Simulation summary

Task: estimate the r2SCAN with HSE06 band edges result for Cr₃Si/ZnSe(001) (remark: this method failed a lab check: a barrier's change between two contacts on one III–V crystal; this method failed a lab check: a barrier's change between two nitrides or other such compounds on Si or Ge).
Answer: electron barrier 1.43 eV and hole barrier 0.859 eV

Q: What does r2SCAN+rVV10 with HSE06 band edges give for Fm-3m NbN(100) on R3m GeTe(11-20) (remark: this method failed a lab check: a barrier's change between two metals on one substrate)?
A: The electron barrier is 0.566 eV.

Task: estimate the r2SCAN+rVV10 with HSE06 band edges result for ZnF₂(101) covered by IrSi(011) (remark: this method failed a lab check: a barrier's change between two metals on one substrate).
Answer: electron barrier 0.715 eV and hole barrier 5.44 eV

Task: estimate the r2SCAN+rVV10 with HSE06 band edges result for RuAl(110) on BeO(10−10) (wurtzite structure).
Answer: electron barrier 5.18 eV

Task: estimate the r2SCAN+rVV10 with HSE06 band edges result for Ga₇Te₁₀(011̄2) covered by CoSi₂(110) (remark: this method failed a lab check: a barrier's change between two metals on one substrate).
Answer: electron barrier 1.05 eV and hole barrier 0.435 eV

Task: estimate the r2SCAN with HSE06 band edges result for TiGe2 on BeTe(001) (remark: this method failed a lab check: a barrier's change between two contacts on one III–V crystal; this method failed a lab check: a barrier's change between two nitrides or other such compounds on Si or Ge).
Answer: electron barrier 1.79 eV and hole barrier 0.622 eV

Task: estimate the r2SCAN+rVV10 with HSE06 band edges result for OsSi(110) covered by Ca(110) (remark: this method failed a lab check: a barrier's change between two metals on one substrate).
Answer: electron barrier 0.746 eV and hole barrier 0.0482 eV

Task: estimate the r2SCAN+rVV10 with HSE06 band edges result for monoclinic ZrO₂(110) covered by Tl(0001), fit 2 (remark: this method failed a lab check: a barrier's change between two metals on one substrate).
Answer: electron barrier 1.50 eV and hole barrier 3.70 eV

Task: estimate the r2SCAN+rVV10 with HSE06 band edges result for Fm-3m Ag(111) on R-3c TeO3(01-12), fit 4 (remark: this method failed a lab check: a barrier's change between two metals on one substrate).
Answer: electron barrier 0.984 eV and hole barrier 2.16 eV

Q: What does r2SCAN+rVV10 with HSE06 band edges give for K₂PtCl₆(110) covered by NbSi₂(101̄0) (remark: this method failed a lab check: a barrier's change between two metals on one substrate)?
A: The electron barrier is 0.297 eV and the hole barrier is 2.63 eV.

Task: estimate the r2SCAN+rVV10 with HSE06 band edges result for CrN(100) covered by Fe₃O₄(100) (remark: this method failed a lab check: a barrier's change between two metals on one substrate).
Answer: electron barrier 0.793 eV and hole barrier 0.825 eV

Task: estimate the r2SCAN+rVV10 with HSE06 band edges result for monolayer GaS on VTe2 (remark: this method failed a lab check: a barrier's change between two contacts, against spectra).
Answer: electron barrier 1.21 eV and hole barrier 2.06 eV

Q: What does r2SCAN+rVV10 with HSE06 band edges give for Tm₂O₃(110) covered by Cu(110) (remark: this method failed a lab check: a barrier's change between two metals on one substrate; 4f levels left out)?
A: The electron barrier is 1.97 eV and the hole barrier is 3.67 eV.

Q: What does r2SCAN with HSE06 band edges give for VN/In₂AsP(001) (remark: this method failed a lab check: a barrier's change between two contacts on one III–V crystal; this method failed a lab check: a barrier's change between two nitrides or other such compounds on Si or Ge)?
A: The electron barrier is -0.110 eV and the hole barrier is 0.861 eV.

Task: estimate the r2SCAN+rVV10 with HSE06 band edges result for antimonene monolayer supported on Al(100) (remark: this method failed a lab check: a barrier's change between two contacts, against spectra).
Answer: electron barrier 0.804 eV and hole barrier 0.665 eV

Q: What does r2SCAN+rVV10 with HSE06 band edges give for Co(0001) on top of TiO2-ended BaTiO₃(001)?
A: The electron barrier is 0.176 eV.

Task: estimate the r2SCAN+rVV10 with HSE06 band edges result for Ag₂O(110) covered by Pt(110) (remark: this method failed a lab check: a barrier's change between two metals on one substrate).
Answer: electron barrier 0.393 eV and hole barrier 0.637 eV

Q: What does r2SCAN with HSE06 band edges give for Ru2Si on Ga2AsP(001) (remark: this method failed a lab check: a barrier's change between two contacts on one III–V crystal; this method failed a lab check: a barrier's change between two nitrides or other such compounds on Si or Ge)?
A: The electron barrier is 1.16 eV and the hole barrier is 0.645 eV.

Task: estimate the r2SCAN+rVV10 with HSE06 band edges result for CaF₂(111) covered by WC(112̄0) (remark: this method failed a lab check: a barrier's change between two metals on one substrate).
Answer: electron barrier 2.84 eV and hole barrier 6.65 eV

Task: estimate the r2SCAN+rVV10 with HSE06 band edges result for ilmenite-type CaSnO₃(0001) covered by LaZn₅(0001) (remark: this method failed a lab check: a barrier's change between two metals on one substrate).
Answer: electron barrier 0.176 eV and hole barrier 4.63 eV

Task: estimate the r2SCAN+rVV10 with HSE06 band edges result for AlNbO₄(110) covered by HfN(100) (remark: this method failed a lab check: a barrier's change between two metals on one substrate).
Answer: electron barrier 0.382 eV and hole barrier 4.73 eV

Task: estimate the r2SCAN+rVV10 with HSE06 band edges result for P42/mnm RuO2(110) on Immm Rb2PtS2(011) (remark: this method failed a lab check: a barrier's change between two metals on one substrate).
Answer: electron barrier 1.86 eV and hole barrier 0.546 eV

Q: What does r2SCAN+rVV10 with HSE06 band edges give for AlP(100) covered by ThN(100) (remark: this method failed a lab check: a barrier's change between two metals on one substrate)?
A: The electron barrier is 0.579 eV and the hole barrier is 1.69 eV.

Task: estimate the r2SCAN with HSE06 band edges result for Ni₂Si/GaSb(110) (remark: this method failed a lab check: a barrier's change between two contacts on one III–V crystal; this method failed a lab check: a barrier's change between two nitrides or other such compounds on Si or Ge).
Answer: electron barrier 0.287 eV and hole barrier 0.250 eV